DFT results

1. Hf2PtNiSn2 in R3m: MACE-MPA-0 (machine-learned potential) lowest optical phonon at the zone centre (negative if imaginary) 82.31 cm⁻¹